Simulation summary

## InBP2 [R3m], (11-20) surface, 3.6 Å film
GGA-PBEsol results
calculated smallest direct gap: 1.193 eV

## TiPtSi [I-4m2], point defect Pt_Ti^0, under -0.8% of biaxial strain in the (001) plane (on the ordered crystal's own axes), 24-atom cell
GGA-PBE results
mean outward shift of the defect site's first shell of neighbours: 0.060 Å
largest shift of a host atom: 0.066 Å

## KCaCO3F [P-6m2]
LDA results
calculated band gap: 4.01 eV

## GaAl3O6 [R3], point defect Pb_Ga, 1 in 4
GGA-PBEsol results
lattice constant a: 4.901 Å
lattice constant c: 13.19 Å
mean distance from the doped site to its 6 nearest neighbours: 2.268 Å
change in volume per atom: 3.419 %

## Zn5HgS4Se2 [Cm]
PBE0 results
calculated band gap: 3.06 eV

## W2MoN3 [P-6m2], point defect C_i^0, 24-atom cell, from the pure elements
LDA results
formation energy: 3.56 eV

## (11-20)-oriented NaSbTe2 surface [P3m1], 10.4 Å film
r²SCAN results
remark: doubtful: the cells may differ in a second way, such as a distortion that only some of them made, so their differences needn't come from the stated change
ionization potential: 5.08 eV

## In2GaAlAsP3 [Cm]
GGA-PBEsol results
transverse speed of sound in a polycrystal: 2.936 km/s
elastic Debye temperature: 340.8 K

## Sc2Ge2SeS4 [P3m1]
SCAN results
electron effective mass: 0.39 m_e

## PdSbTe [P213]
r²SCAN results
formation energy: -0.38 eV/atom

## ZrTiO4, (100) film, about 10 Å thick, with S for the outermost O
GGA-PBE results
ionization potential: 7.30 eV

## SiGe [I-4m2], neutral Si vacancy (next to 4 Si), under -0.8% of biaxial strain in the (001) plane, 30-atom cell, Ge-rich
GGA-PBEsol results
formation energy: 3.25 eV

## (110)-oriented WMoGe4 surface [Cmme], 8.1 Å film
GGA-PBE results
density of states within about 0.2 eV of the Fermi level: 0.515 states/eV per atom

## GaAlInN3 [P3m1]
PET-OMat-S+D3(BJ) (machine-learned potential) results
volume: 10.1 Å³/atom

## KHg2 [Imma]
r²SCAN+D3(BJ) results
density of states within about 0.2 eV of the Fermi level: 0.504 states/eV per atom

## (010)-oriented Ni2AlAs surface [Pmc21], 17.0 Å film
GGA-PBE results
work function: 4.65 eV

## AuCu2Sn [Cmcm]
PET-OMAD-S (machine-learned potential) results
volume: 15.5 Å³/atom

## PbBi2TiO6 [R3], point defect V_Bi^0 (site 2 of 2), 30-atom cell, from the pure elements
vdW-DF-C09 results
remark: doubtful: it includes the strain energy of another functional's geometry
formation energy: 4.31 eV

## ZrNbCN [P4/mmm], under +3.6% of biaxial strain in the (001) plane (on the ordered crystal's own axes)
GGA-PBEsol results
lattice constant a: 3.290 Å
lattice constant c: 4.476 Å

## α-tin monoxide, sheet, 2 layers
rev-vdW-DF2 results
electron affinity: 3.55 eV
experiment: SnO (P4/nmm): electron affinity = 3.8 eV (printed film about 4 nm thick, UPS)

## (110)-oriented Ti2GaAl surface [Pmmm], 4.6 Å film
MACE-MPA-0 (machine-learned potential) results
surface energy: 1.52 J/m2

## LuAP [I4/mcm]
RPBE+D3 results
remark: doubtful: it includes the strain energy of another functional's geometry
formation energy: -3.07 eV/atom

## fluorite SrF2 [Fm-3m], (110) surface, 12.0 Å film
HSE06@PBE results
calculated band gap: 7.53 eV

## AlHfZrNbO8 [I-4]
SevenNet-l3i5 (machine-learned potential) results
elastic constant C11: 352.6 GPa
elastic constant C12: 184.7 GPa
elastic constant C13: 113.0 GPa
elastic constant C33: 299.9 GPa
elastic constant C44: -11.88 GPa
highest zone-centre vibration of the computed cell: 772.7 cm⁻¹

## (11-20)-oriented CdHgTe2 surface [P3m1], 9.2 Å film
GGA-PBE results
ionization potential: 5.13 eV

## Ga3Al2As5 [Cm], point defect Fe_Ga (site 1 of 3), 1 in 9
GGA-PBEsol results
net spin moment of the cell: 3 μB
largest spin moment on one atom: 2.520 μB

## (111)-oriented fluorite calcium fluoride surface, 15.6 Å film
GGA-PBE results
electron affinity: 1.27 eV

## (11-20)-oriented FeNi surface [R-3m], 6.3 Å film
GGA-PBE results
density of states within about 0.2 eV of the Fermi level: 1.077 states/eV per atom
spin polarisation near the Fermi level: -66.76 %
largest spin moment on one atom: 2.956 μB

## AlGa2N3 [Fmm2], sheet, 2 layers
r²SCAN+rVV10 results
cleavage energy: 0.09 J/m2

## (110)-oriented L10 CoPt surface, 9.4 Å film
GGA-PBEsol results
mean distance to the nearest neighbour: 2.568 Å
distance between the film's outermost nuclei: 7.476 Å
shortest distance between two atoms: 2.547 Å

## Cs2Pb2BrCl5 [I4/mmm]
PET-MAD-S 1.6+D3(BJ) (machine-learned potential) results
bulk modulus: 25 GPa

## Y2Sc3Al3N8 [Pmm2]
PET-OMat-S (machine-learned potential) results
volume: 11.3 Å³/atom